First-principles data

compound	system	method	remark	shortest Cl-La bond length between adsorbate and surface [Å]	shortest Al-O bond length between adsorbate and surface [Å]	minimum H-bond length, surface O-H···Cl (H···acceptor distance) [Å]	largest Al-Cl bond length change upon adsorption [Å]
AlCl3 adsorbed on hydroxylated hexagonal La2O3(0001), with 10.0 OH per nm²	coverage 0.83 per nm², intact	r2SCAN+rVV10	partly dissociated, with a bond stretched by over 18%; one of several forms of this termination; the surface is metastable, as it has a lower form; a bond of the surface opens	3.01	1.83	2.43	0.386